1. hydroxylated α-cristobalite SiO2(101) (single silanols, 4.9 OH/nm²), loss peak (mostly the symmetric C-H stretch of CH3 bonded to Si) in the infrared difference spectrum (after less before, reacting groups only, field normal to the surface, 20 cm-1 line width) of the step O-SiMe3* + ZrCl4 → O-ZrCl3* + SiMe3Cl (earlier: SiMe3(NMe2) binds at O-H and loses NMe2 as HNMe2), 1.6 nm² cell: r²SCAN+rVV10 (remark: such values missed their lab check in r2SCAN+rVV10; the product may have lower forms) harmonic wavenumber 3010 cm-1